DFT results

With hybrid DFT (HSE06), we obtain for a Si dangling bond (backed by two O and one Si) with added SH near the interface of SiO2 on Si0.75Ge0.25(110) strained to Si (1.4 Å from interface 1 on the amorphous SiO2 side) (remark: one site in one model; the site was built around H, so may be tight; a lower structure may be missing; its depth differs with its charge; not checked against measurements) a passivation reaction energy (negative if exothermic) exchanging atoms with orthorhombic S8 and H2 molecules (Fermi level at mid-gap of Si0.75Ge0.25) of -1.62 eV and a ΔEr of passivation by H2S releasing 1/2 H2 (ΔEr < 0 exothermic), EF = midgap of Si0.75Ge0.25 of -1.20 eV.

With HISS, we obtain for a Si dangling bond (backed by three Si) with added SH near the interface of nitrided SiO2 on Si(001) (depth in Si = 1.4 Å, relative to interface 1) (remark: one site in one model; the site was built around H, so may be tight; a lower structure may be missing; its depth differs with its charge; not checked against measurements) a passivation reaction energy (negative if exothermic) exchanging atoms with orthorhombic S8 and H2 molecules (Fermi level at mid-gap of Si) of -1.71 eV and an E(products) − E(reactants) for passivation by H2S yielding 1/2 H2, with εF at silicon midgap of -1.21 eV.